| compound | space group | case | functional | remark | result |
|---|---|---|---|---|---|
| amorphous In₂O₃ (a-In₂O₃) | - | In atom (bonded to 5 O at 2.07 to 2.28 Å), pristine structure from quench run 6 | LAK on r²SCAN geometries | such values missed their lab check, which had only other elements; a learned potential made the glass | quadrupole coupling constant C_Q of ¹¹⁵In -189 MHz |
| clean Ge(100)-p(2×2) with buckled dimers | - | band of the umbrella of CH3 bonded to N (4 modes per cell) at the reacting site after the step Hf(NEtMe)4 → Hf(NEtMe)3* + NEtMe*, 1.3 nm² per periodic cell | DFT (PBEsol) | not checked against measurements; another conformer than in r2SCAN+rVV10; the product may have lower forms; rough, from few k-points | infrared band strength per cell, summed over the two in-plane axes 160 km/mol |
| reaction Ru(Me-amd)2(CO)2* → Ru(Me-amd)2(CO)* + CO* on Ru(10-15) precovered with 11.8 H per nm² | - | 1.69 nm² cell, Me-amd: N,N'-dimethylacetamidinate | optB88-vdW//rev-vdW-DF2 | the same calculation in rev-vdW-DF2 missed its lab check on clean surfaces' barriers; any barrier to entering the layer is left out; DFT didn't follow the whole path | apparent activation energy relative to the gas-phase reactant -3.42 eV |
| cubic Sc2O3 | Ia-3 | N on O's site, net spin 0 μB at charge +1 and 1 μB at charge 0 | HISS | - | configuration coordinate displacement ΔQ for the +1/0 transition 4.36 amu^½ Å; peak atomic displacement for the +1/0 charge-state pair 0.74 Å |